Relaxed structures from a DFT study of interstitial Si near the interface of SiO2 on Si3N4

They can include metastable forms and reference structures, such as a clean host or a free molecule. Learned potentials proposed many of the starting structures, and made any amorphous part.

A periodic cell (H11N81O75Si98, charge +2), relaxed in r2SCAN:
265
Lattice="11.3 0 0 0 11.3 0 0.0291 0.0511 25.4063" pbc="T T T"
O 6.302 10.155 0.118
Si 6.859 8.631 0.235
N 1.798 6.498 0.324
Si 3.208 9.769 0.299
O 10.491 10.598 0.319
O 8.967 5.945 0.379
N 10.722 7.879 0.418
Si 9.645 2.273 0.69
O 4.962 5.947 0.805
N 4.178 8.396 0.806
O 11.096 2.97 0.948
N 1.67 9.296 0.865
Si 1.157 2.026 1.06
Si 6.103 4.831 1.095
N 3.784 11.178 1.076
N 8.308 3.117 1.273
Si 3.476 3.843 1.308
Si 5.519 10.936 1.262
Si 10.014 6.635 1.4
N 6.276 1.064 1.598
O 2.565 2.547 1.661
N 5.083 3.535 1.723
N 9.277 0.893 1.84
N 6.624 7.977 1.825
Si 1.534 6.152 1.945
Si 10.623 11.136 1.88
N 11.213 5.524 1.98
Si 7.783 1.615 2.063
N 0.683 0.892 2.221
N 2.717 4.978 2.323
N 7.107 5.301 2.435
Si 5.032 8.441 2.366
Si 1.31 9.209 2.563
Si 5.529 2.178 2.709
Si 8.043 3.911 2.783
N 5.218 10.079 2.785
Si 7.408 6.944 2.94
N 9.164 7.118 2.897
H 10.277 9.061 2.942
N 10.987 9.782 2.856
Si 3.77 11.04 2.862
N 1.494 7.559 3.065
N 7.085 2.566 3.406
Si 11.002 4.615 3.422
H 3.647 6.907 3.49
N 2.4 10.198 3.49
N 4.319 1.281 3.616
N 0.902 3.434 3.739
N 9.513 3.849 3.703
N 4.422 7.517 3.702
Si 0.73 1.704 3.828
Si 2.404 4.257 3.838
H 9.727 1.794 4.059
N 10.495 1.292 4.474
Si 9.683 6.708 4.52
N 11.192 5.995 4.628
N 6.865 7.383 4.585
N 2.451 5.683 4.728
Si 1.368 6.928 4.706
N 1.982 1.151 4.913
N 3.465 3.534 4.982
Si 3.552 1.871 5.081
N 8.472 5.532 5.124
Si 1.936 10.72 5.075
H 7.459 2.424 5.2
Si 5.285 7.224 5.153
Si 9.071 3.99 5.419
N 0.374 10.392 5.66
Si 10.326 0.292 5.78
N 9.3 7.761 5.845
N 8.13 2.666 5.945
Si 3.358 4.995 5.938
Si 7.822 6.825 5.918
N 4.913 5.676 6.024
N 1.892 7.705 6.21
N 3.143 10.138 6.198
H 5.679 10.704 6.215
H 10.91 4.952 6.316
N 8.975 10.662 6.305
N 4.254 1.522 6.648
N 10.239 4.246 6.605
N 5.124 8.286 6.572
Si 3.406 8.521 6.778
Si 4.425 11.105 6.841
Si 9.332 9.054 6.887
N 10.785 0.809 7.336
N 2.335 5.165 7.364
Si 5.852 5.265 7.42
N 7.058 6.55 7.411
Si 0.413 10.603 7.356
Si 7.552 2.459 7.536
N 6.145 3.535 7.627
Si 1.878 6.785 7.72
N 7.769 9.15 7.807
Si 8.093 10.876 7.805
N 6.9 0.832 7.914
Si 6.388 8.131 7.867
N 10.8 9.266 7.938
Si 4.75 2.544 8.025
N 1.699 0.165 8.125
N 0.657 3.123 8.232
Si 10.32 3.75 8.19
N 3.215 7.68 8.319
Si 0.606 1.465 8.38
N 9.014 2.662 8.507
Si 2.013 4.043 8.594
N 4.37 10.773 8.578
N 3.339 3.082 8.858
N 4.962 5.525 8.85
N 0.625 6.932 8.93
Si 5.755 0.349 9.188
Si 0.269 8.575 9.265
Si 2.763 10.847 9.291
N 8.963 11.167 9.296
Si 4.343 6.996 9.428
N 5.669 8.129 9.496
N 5.206 1.852 9.645
N 10.26 4.804 9.55
H 5.355 4.978 9.608
Si 9.508 1.473 9.658
N 1.754 9.509 9.833
H 9.332 4.975 9.91
N 11.224 1.295 10.03
N 1.703 4.788 10.137
Si 0.255 5.717 10.158
Si 3.701 2.268 10.345
N 6.505 10.671 10.343
N 2.712 0.832 10.541
Si 8.082 11.219 10.745
N 10.921 8.666 10.864
Si 5.906 9.142 10.855
N 8.454 1.651 11.012
N 3.856 6.457 11.022
H 8.779 7.068 10.992
Si 1.099 0.799 11.155
Si 2.907 4.995 11.31
Si 1.193 9.179 11.411
N 3.605 3.412 11.701
Si 9.95 7.548 11.738
N 11.138 6.235 11.815
N 4.482 9.127 11.913
O 7.074 8.811 11.981
N 0.951 10.674 12.182
Si 3.758 7.599 12.3
N 2.033 8.014 12.422
N 8.61 10.927 12.416
Si 8.709 1.353 12.632
O 2.175 5.38 12.74
Si 1.122 6.611 12.903
O 5.496 4.631 13.029
Si 0.615 1.833 13.137
Si 7.369 9.987 13.1
N 5.981 11.072 13.098
N 10.169 2.161 13.2
Si 4.34 3.502 13.292
N 9.542 8.153 13.3
Si 4.555 10.17 13.325
O 3.193 11.022 13.545
H 10.171 8.898 13.586
Si 1.623 10.709 13.743
O 7.636 1.854 13.75
O 5.009 2.146 13.817
O 7.382 6.702 13.838
N 4.582 6.992 13.764
Si 5.938 5.911 13.937
Si 6.211 1.131 14.095
O 0.929 0.767 14.319
O 0.755 3.252 14.308
Si 10.415 3.128 14.48
O 0.727 6.865 14.478
Si 8.333 7.891 14.499
O 3.27 3.797 14.576
N 7.489 9.398 14.72
O 1.208 9.487 14.686
N 4.773 9.492 14.912
Si 4.399 7.879 15.238
O 6.166 5.154 15.361
Si 1.358 8.044 15.435
O 6.254 0.463 15.579
Si 2.087 3.346 15.564
Si 6.178 10.111 15.717
O 2.891 7.678 15.753
O 9.77 3.243 15.861
O 9.044 7.604 15.921
O 2.312 1.87 16.168
O 5.465 7.367 16.362
O 1.294 4.317 16.598
Si 6.187 5.961 16.763
O 0.681 8.213 16.883
O 11.259 1.177 16.96
O 10.292 5.658 17.011
Si 10.095 2.243 17.211
Si 1.535 0.919 17.311
O 8.665 1.578 17.314
Si 9.141 6.773 17.308
O 6.006 9.883 17.322
O 7.645 6.139 17.445
O 1.737 10.603 17.401
Si 0.096 4.719 17.714
O 5.266 5.09 17.713
Si 1.058 9.255 18.097
O 10.648 3.353 18.214
O 4.508 2.76 18.32
O 7.088 3.242 18.599
O 6.642 0.682 18.706
O 2.09 1.585 18.671
Si 7.764 1.777 18.651
Si 5.603 3.893 18.731
O 9.532 7.57 18.665
O 10.934 9.759 18.685
Si 5.661 10.727 18.681
O 4.192 0.122 18.768
O 0.612 5.401 19.042
Si 3.663 1.623 19.117
O 1.946 8.441 19.206
Si 9.844 8.912 19.556
O 8.855 1.511 19.79
O 8.431 9.648 19.785
O 5.898 9.859 20.025
O 5.569 4.626 20.152
O 3.744 6.621 20.223
Si 2.438 7.558 20.527
O 3.786 2.131 20.634
O 1.765 3.882 20.733
Si 0.702 5.1 20.654
Si 7.265 9.871 20.918
O 10.53 8.806 21.026
Si 4.739 5.652 21.096
O 1.291 6.546 21.126
Si 8.855 1.017 21.339
O 10.6 4.622 21.36
Si 3.051 3.277 21.517
O 7.553 0.046 21.578
O 10.145 0.095 21.627
O 2.873 8.595 21.694
O 3.909 4.572 21.985
O 5.752 6.54 21.955
O 7.235 8.704 22.027
O 8.895 2.453 22.086
Si 10.779 9.996 22.144
O 1.055 10.319 22.356
Si 10.001 3.578 22.511
O 2.607 2.457 22.803
Si 6.774 7.386 22.881
O 11.249 2.683 22.984
Si 2.157 9.293 22.963
O 8.056 6.463 23.261
O 10.089 9.467 23.493
Si 1.364 2.934 23.691
O 1.417 4.62 23.744
O 9.326 4.337 23.767
O 1.271 8.198 23.774
O 3.662 6.557 23.985
O 3.198 9.902 24.054
N 6.09 7.782 24.395
Si 8.301 5.38 24.461
Si 2.523 5.512 24.561
H 9.566 1.815 24.732
O 1.473 1.864 24.902
O 6.886 4.788 25.03
Si 4.674 7.181 25.134
Si 9.945 9.276 25.089
O 3.339 4.244 25.164
Si 1.075 8.018 25.366
O 8.433 8.877 25.354

A periodic cell (H11N81O75Si98, charge +2), relaxed in r2SCAN:
265
Lattice="11.3 0 0 0 11.3 0 0.0291 0.0511 25.4063" pbc="T T T"
O 6.282 10.13 0.083
Si 6.868 8.612 0.178
N 1.778 6.481 0.294
Si 3.223 9.742 0.266
O 10.507 10.609 0.336
O 8.935 5.983 0.406
N 10.707 7.897 0.408
Si 9.678 2.251 0.706
O 4.989 5.917 0.76
N 4.199 8.365 0.75
O 11.152 2.927 0.884
N 1.687 9.283 0.854
Si 1.215 2 1.071
Si 6.12 4.804 1.098
N 3.79 11.153 1.061
Si 5.527 10.92 1.246
N 8.351 3.11 1.293
Si 3.488 3.84 1.343
Si 10.006 6.66 1.412
N 6.294 1.044 1.601
O 2.585 2.55 1.74
N 5.095 3.52 1.737
N 6.635 7.96 1.773
N 9.293 0.884 1.862
Si 1.525 6.149 1.928
Si 10.639 11.137 1.903
N 11.198 5.53 1.977
Si 7.8 1.607 2.074
N 0.696 0.892 2.237
N 2.72 4.995 2.321
Si 5.041 8.417 2.323
N 7.11 5.295 2.437
Si 1.326 9.211 2.559
Si 5.541 2.156 2.721
Si 8.049 3.908 2.794
N 5.223 10.052 2.76
Si 7.403 6.948 2.927
N 9.156 7.145 2.899
H 10.294 9.059 2.945
N 11.006 9.779 2.866
Si 3.78 11.023 2.869
N 1.489 7.557 3.037
N 7.095 2.557 3.406
Si 10.983 4.65 3.443
H 3.649 6.874 3.431
N 2.401 10.199 3.509
N 4.337 1.263 3.637
N 4.414 7.496 3.647
N 0.882 3.465 3.738
N 9.496 3.88 3.732
Si 0.719 1.735 3.837
Si 2.389 4.274 3.84
H 9.731 1.89 4.099
N 10.48 1.335 4.48
Si 9.668 6.758 4.533
N 11.17 6.032 4.629
N 6.837 7.412 4.555
N 2.426 5.701 4.724
Si 1.352 6.95 4.688
N 1.978 1.184 4.9
N 3.451 3.557 4.979
Si 3.547 1.894 5.092
N 8.459 5.588 5.133
Si 5.253 7.24 5.123
Si 1.903 10.761 5.085
H 7.43 2.456 5.23
Si 9.036 4.041 5.442
N 0.342 10.478 5.695
Si 10.294 0.373 5.817
N 9.267 7.835 5.833
Si 3.326 5.024 5.946
Si 7.793 6.889 5.905
N 8.089 2.721 5.973
N 4.887 5.701 6.002
N 1.847 7.754 6.168
N 3.085 10.205 6.237
H 10.895 4.969 6.341
N 8.933 10.742 6.317
H 5.587 10.73 6.391
N 5.074 8.316 6.526
N 10.205 4.279 6.621
N 4.2 1.585 6.691
Si 3.358 8.573 6.743
Si 9.3 9.128 6.886
Si 4.317 11.176 6.951
N 10.738 0.885 7.379
N 2.291 5.225 7.37
Si 5.823 5.319 7.407
N 7.021 6.614 7.39
Si 0.382 10.687 7.396
Si 7.501 2.517 7.567
N 6.103 3.592 7.648
Si 1.813 6.854 7.702
Si 6.339 8.193 7.835
N 7.722 9.212 7.795
Si 8.037 10.939 7.813
N 10.76 9.332 7.942
N 6.842 0.896 7.955
Si 4.705 2.615 8.072
N 1.645 0.262 8.191
Si 10.271 3.805 8.216
N 0.613 3.19 8.252
N 3.143 7.772 8.277
Si 0.539 1.54 8.46
N 8.948 2.729 8.553
Si 1.968 4.108 8.618
N 4.259 10.883 8.689
N 4.918 5.605 8.81
N 3.312 3.175 8.905
N 0.583 7 8.939
Si 5.69 0.426 9.239
Si 0.206 8.644 9.289
N 8.911 11.229 9.307
Si 4.271 7.073 9.357
N 5.596 8.205 9.446
Si 2.647 10.981 9.425
N 10.197 4.887 9.539
H 5.27 5.057 9.586
Si 9.451 1.537 9.694
N 5.167 1.936 9.706
H 9.282 5.013 9.946
N 1.659 9.597 9.877
N 11.14 1.416 10.098
N 1.64 4.825 10.166
Si 0.199 5.775 10.161
Si 3.667 2.388 10.419
N 6.454 10.714 10.362
N 2.579 1.024 10.662
Si 8.031 11.224 10.748
Si 5.799 9.196 10.823
N 3.72 6.569 10.909
N 10.787 8.756 10.871
H 8.681 7.11 10.996
N 8.407 1.653 11.08
Si 2.857 5.095 11.321
Si 0.947 1.069 11.381
Si 1.035 9.324 11.437
N 3.721 3.611 11.744
Si 9.86 7.582 11.735
N 11.059 6.3 11.786
N 4.331 9.265 11.808
O 6.918 8.768 11.982
Si 3.567 7.742 12.128
N 0.847 10.808 12.221
N 1.883 8.112 12.375
N 8.53 10.872 12.421
Si 8.764 1.267 12.643
O 2.12 5.481 12.739
Si 1.028 6.676 12.878
Si 7.302 9.902 13.104
N 5.915 11.007 13.125
N 9.421 8.143 13.331
Si 4.425 10.172 13.308
Si 4.388 3.61 13.376
Si 0.321 2.046 13.516
N 4.37 7.115 13.503
N 9.878 2.197 13.577
O 5.584 4.707 13.607
H 10.033 8.91 13.602
O 3.114 11.087 13.598
O 5.049 2.164 13.677
Si 1.509 10.824 13.779
O 7.593 1.696 13.93
Si 6.037 1.029 14.133
Si 5.724 6.237 14.128
O 7.319 6.621 14.058
O 0.922 3.251 14.424
O 0.606 6.955 14.433
O 0.722 0.755 14.458
Si 8.291 7.836 14.603
O 3.413 3.801 14.664
N 7.426 9.348 14.743
O 1.196 9.53 14.665
Si 8.821 2.374 14.907
N 4.668 9.424 14.894
Si 4.202 7.8 15.072
Si 1.267 8.091 15.395
Si 2.161 3.229 15.493
O 6.059 0.388 15.617
O 8.186 3.709 15.577
O 5.342 6.785 15.667
Si 6.082 10.004 15.689
O 2.771 7.632 15.763
O 8.997 7.524 16.038
O 9.194 1.366 16.092
O 2.496 1.734 16.115
O 1.733 4.227 16.716
O 0.586 8.353 16.83
O 10.596 3.35 16.918
O 10.951 5.93 16.87
Si 7.7 4.351 16.974
O 6.112 4.663 16.982
O 0.252 0.882 17.209
Si 10.287 1.8 17.225
Si 1.845 0.785 17.29
Si 9.616 6.736 17.308
O 6.052 9.694 17.289
Si 0.297 4.555 17.402
O 2.081 10.473 17.428
O 8.55 5.51 17.613
Si 1.162 9.259 18.06
O 7.134 0.534 18.215
O 4.654 2.798 18.189
O 7.369 3.191 18.289
Si 5.719 3.947 18.383
O 9.531 1.688 18.626
Si 5.992 10.715 18.563
O 4.597 0.223 18.664
O 2.359 1.492 18.651
O 9.766 7.59 18.679
O 11.103 9.839 18.739
Si 7.964 1.695 18.908
O 0.267 4.609 18.993
Si 3.905 1.615 19.057
O 1.971 8.314 19.108
O 5.644 4.896 19.64
Si 10.026 8.947 19.576
O 8.599 9.663 19.836
O 6.151 10.001 20.003
O 3.74 6.599 20.164
Si 2.361 7.431 20.435
O 7.812 1.639 20.463
O 4.018 2.088 20.575
Si 0.658 4.791 20.558
O 1.871 3.732 20.732
O 1.198 6.322 20.764
Si 4.832 5.646 20.885
Si 7.429 9.761 20.99
O 10.677 8.838 21.059
O 10.637 4.4 21.445
O 10.122 0.15 21.516
Si 3.207 3.186 21.456
Si 8.699 0.943 21.673
O 4.164 4.453 21.731
O 2.691 8.448 21.653
O 5.835 6.419 21.844
O 7.341 8.458 21.903
O 7.677 11.014 22.014
Si 10.818 10.091 22.128
O 1.096 10.395 22.371
O 8.977 2.318 22.453
Si 10.124 3.451 22.7
O 2.805 2.433 22.798
Si 6.829 7.233 22.839
Si 2.118 9.258 22.935
O 0.109 2.565 23.075
O 8.081 6.288 23.243
O 10.106 9.586 23.477
Si 1.551 2.885 23.701
O 1.527 4.578 23.662
O 1.205 8.205 23.762
O 9.494 4.3 23.924
O 3.681 6.512 23.953
O 3.203 9.827 24.008
N 6.125 7.728 24.323
Si 8.354 5.3 24.514
Si 2.541 5.495 24.561
H 9.56 1.762 24.768
O 1.674 1.851 24.94
O 6.925 4.708 25.046
Si 4.705 7.15 25.088
Si 9.953 9.31 25.069
O 3.332 4.222 25.195
O 8.432 8.897 25.27
Si 1.061 8.016 25.36

A periodic cell (H11N81O75Si98), relaxed in r2SCAN:
265
Lattice="11.3 0 0 0 11.3 0 0.0291 0.0511 25.4063" pbc="T T T"
O 6.306 10.15 0.127
Si 6.865 8.626 0.232
N 1.799 6.484 0.331
Si 3.211 9.75 0.299
O 10.494 10.59 0.325
O 8.995 5.909 0.36
N 10.72 7.87 0.415
Si 9.637 2.261 0.693
O 4.979 5.939 0.799
N 4.184 8.381 0.807
N 1.673 9.281 0.869
O 11.086 2.96 0.951
Si 1.15 2.018 1.06
Si 6.115 4.818 1.089
N 3.783 11.162 1.079
N 8.305 3.106 1.286
Si 3.479 3.832 1.31
Si 5.517 10.925 1.271
Si 10.015 6.619 1.397
N 6.275 1.052 1.609
O 2.563 2.536 1.655
N 5.088 3.524 1.722
N 9.27 0.878 1.84
N 6.63 7.971 1.822
Si 10.623 11.127 1.887
N 11.213 5.513 1.989
Si 1.534 6.14 1.952
Si 7.781 1.605 2.077
N 0.679 0.885 2.224
N 2.718 4.964 2.324
N 7.112 5.293 2.431
Si 5.035 8.426 2.368
Si 1.312 9.198 2.569
Si 5.526 2.169 2.718
Si 8.043 3.903 2.798
N 5.215 10.066 2.789
Si 7.407 6.936 2.944
N 9.163 7.11 2.892
H 10.278 9.05 2.944
N 10.988 9.771 2.857
Si 3.765 11.028 2.872
N 1.493 7.548 3.067
N 7.081 2.558 3.415
Si 10.997 4.613 3.439
H 3.644 6.896 3.488
N 2.395 10.19 3.5
N 4.316 1.271 3.619
N 0.897 3.426 3.74
N 9.508 3.843 3.721
N 4.424 7.501 3.697
Si 0.723 1.695 3.84
Si 2.401 4.246 3.843
H 9.731 1.829 4.106
N 10.488 1.28 4.481
Si 9.68 6.714 4.527
N 11.186 5.994 4.632
N 6.857 7.381 4.579
N 2.449 5.673 4.724
Si 1.368 6.921 4.716
N 1.982 1.143 4.909
N 3.463 3.525 4.979
Si 3.55 1.862 5.095
N 8.466 5.54 5.118
Si 1.925 10.714 5.095
H 7.451 2.423 5.241
Si 5.277 7.216 5.161
Si 9.06 4.001 5.446
N 0.364 10.402 5.677
Si 10.316 0.303 5.814
N 9.29 7.775 5.84
Si 3.349 4.988 5.946
Si 7.816 6.835 5.92
N 8.126 2.673 5.973
N 4.909 5.665 6.018
N 1.887 7.699 6.206
N 3.129 10.135 6.212
H 5.647 10.693 6.276
N 8.962 10.672 6.327
H 10.883 4.978 6.365
N 10.213 4.266 6.636
N 5.115 8.28 6.566
N 4.243 1.52 6.654
Si 3.398 8.516 6.79
Si 9.326 9.064 6.903
Si 4.391 11.107 6.889
N 10.777 0.816 7.36
N 2.32 5.155 7.355
Si 5.846 5.258 7.426
N 7.047 6.551 7.403
Si 0.403 10.613 7.383
Si 7.546 2.454 7.574
N 6.134 3.529 7.632
Si 1.863 6.777 7.726
N 7.762 9.148 7.814
Si 8.089 10.883 7.848
N 6.883 0.833 7.931
Si 6.38 8.131 7.88
N 10.791 9.264 7.943
Si 4.735 2.542 8.047
N 1.679 0.172 8.156
N 0.637 3.119 8.23
Si 10.3 3.751 8.224
N 3.209 7.664 8.312
Si 0.577 1.463 8.448
N 9.002 2.658 8.545
Si 1.993 4.036 8.598
N 4.329 10.786 8.615
N 4.954 5.523 8.844
N 3.32 3.075 8.853
N 0.604 6.924 8.909
Si 5.733 0.348 9.214
Si 0.26 8.571 9.281
N 8.947 11.181 9.33
Si 4.331 6.989 9.438
Si 2.713 10.863 9.357
N 10.232 4.835 9.55
N 5.654 8.127 9.489
H 5.321 4.961 9.604
Si 9.495 1.485 9.735
N 5.182 1.854 9.656
N 1.745 9.485 9.84
N 11.209 1.321 10.081
N 1.696 4.799 10.121
H 9.393 4.769 10.108
Si 0.242 5.722 10.167
N 6.492 10.661 10.344
Si 3.668 2.268 10.364
N 2.657 0.861 10.585
Si 8.064 11.23 10.791
N 10.901 8.663 10.863
Si 5.887 9.133 10.865
N 3.846 6.443 11.013
H 8.771 7.052 10.98
N 8.443 1.647 11.073
Si 1.051 0.891 11.322
Si 2.89 4.987 11.312
Si 1.175 9.175 11.431
N 3.599 3.422 11.682
Si 9.937 7.526 11.738
N 11.138 6.239 11.792
N 4.458 9.095 11.902
O 7.061 8.786 11.965
N 0.95 10.657 12.203
Si 3.733 7.57 12.306
N 2.013 7.983 12.412
N 8.587 10.907 12.43
Si 8.729 1.349 12.718
O 2.165 5.37 12.731
Si 1.094 6.58 12.916
O 5.509 4.594 13.005
Si 7.355 9.96 13.097
N 5.952 11.02 13.085
Si 4.33 3.487 13.285
N 9.527 8.15 13.286
Si 4.528 10.13 13.324
Si 0.467 1.85 13.36
N 10.093 2.081 13.396
H 10.12 8.934 13.543
O 3.19 11.003 13.541
O 4.953 2.087 13.744
N 4.567 6.943 13.75
O 7.56 1.812 13.759
Si 1.617 10.692 13.767
Si 5.943 5.866 13.926
O 7.335 6.727 13.855
Si 6.154 1.091 14.074
O 0.786 3.197 14.328
O 0.913 0.681 14.413
O 9.422 4.652 14.488
O 0.735 6.848 14.486
Si 8.336 7.866 14.497
O 3.308 3.794 14.56
Si 10.028 3.266 14.682
O 1.279 9.433 14.693
N 7.475 9.379 14.71
N 4.75 9.435 14.901
Si 4.403 7.817 15.232
O 6.136 5.105 15.352
Si 1.388 8 15.444
Si 2.038 3.331 15.461
O 6.166 0.424 15.563
Si 6.158 10.071 15.687
O 2.911 7.599 15.785
O 9.056 7.685 15.931
O 2.317 1.894 16.186
O 5.496 7.331 16.345
O 1.4 4.383 16.537
Si 6.24 5.93 16.734
Si 10.183 2.218 16.779
O 0.722 8.209 16.895
O 11.274 1.038 17.045
O 10.406 5.763 16.968
O 8.697 1.672 17.096
Si 1.562 0.912 17.3
Si 9.196 6.776 17.255
O 6.02 9.837 17.297
O 7.71 6.112 17.388
O 1.833 10.588 17.425
Si 0.144 4.703 17.568
O 5.362 5.095 17.758
O 10.613 3.351 17.864
Si 1.125 9.254 18.085
O 4.587 2.765 18.354
Si 7.901 1.771 18.495
O 6.783 0.65 18.581
O 7.178 3.218 18.608
Si 5.747 10.743 18.623
O 2.15 1.562 18.673
Si 5.704 3.877 18.742
O 9.551 7.553 18.654
O 11.009 9.731 18.718
O 4.291 0.145 18.76
O 0.623 5.262 18.985
Si 3.714 1.624 19.103
O 2.015 8.423 19.197
Si 9.896 8.876 19.536
O 8.969 1.448 19.658
O 8.491 9.625 19.782
O 5.958 9.877 19.983
O 5.654 4.595 20.183
O 3.791 6.586 20.215
Si 2.474 7.516 20.493
O 3.815 2.102 20.643
Si 0.72 5.048 20.582
O 1.78 3.838 20.755
Si 7.312 9.872 20.879
O 1.312 6.498 21.05
O 10.551 8.764 21.034
Si 4.785 5.618 21.086
Si 8.922 1.002 21.212
O 10.621 4.608 21.329
O 7.612 0.056 21.516
Si 3.08 3.248 21.512
O 10.195 0.079 21.589
O 2.889 8.527 21.704
O 8.938 2.437 21.971
O 3.938 4.549 21.977
O 5.769 6.528 21.968
O 7.24 8.72 22.018
Si 10.801 9.975 22.117
O 1.081 10.284 22.349
Si 10.011 3.562 22.454
O 2.629 2.454 22.821
Si 6.787 7.398 22.868
O 11.25 2.679 22.982
Si 2.171 9.248 22.952
O 8.072 6.481 23.268
O 10.11 9.475 23.487
Si 1.368 2.927 23.68
O 9.296 4.308 23.707
O 1.419 4.611 23.758
O 1.274 8.17 23.778
O 3.666 6.548 23.991
O 3.203 9.866 24.054
Si 8.312 5.366 24.436
N 6.097 7.784 24.389
Si 2.528 5.502 24.565
H 9.553 1.813 24.732
O 1.463 1.861 24.901
O 6.899 4.778 25.023
Si 4.686 7.173 25.129
Si 9.954 9.272 25.078
O 3.354 4.24 25.168
O 8.438 8.876 25.344
Si 1.076 8.003 25.37
